First-principles data

v2-sregTM run on LaScNiCu in Amm2 (remark: doubtful) finished: average Fermi velocity = 2.955 10⁵ m/s
HLE17 run on SrCa2SiCl2 in Immm, orthorhombic finished: calculated band gap Eg = 0.5 eV
GLLB-SC run on BeCdGe2P4 in I-4, tetragonal finished: calculated min. direct gap = 1.931 eV
r2SCAN run on ZnMoF6 in R-3, rhombohedral finished: net spin moment = 0.2 μB/atom
AM05 run on Ti5MoC3N3 in P3m1, trigonal finished: atomic volume = 10 Å³/atom
PBEsol run on Sc2SbSe in R3m, rhombohedral finished: N(E) within ~0.2 eV of EF = 0.643 states/eV per atom, average Fermi velocity = 2.964 10⁵ m/s, Hill shear modulus = 40.71 GPa, polycrystalline Young's modulus (Hill) = 103.6 GPa, C11 = 116.9 GPa, C12 = 43.24 GPa
LDA run on Ta2Ir in I4/mmm, tetragonal finished: N(E) within ~0.2 eV of EF = 0.829 states/eV per atom, average Fermi velocity = 5.199 10⁵ m/s
TM run on Na2HgBr2I2 in P1, triclinic finished: hole effective mass mh* harmonically averaged over directions = 1.383 m₀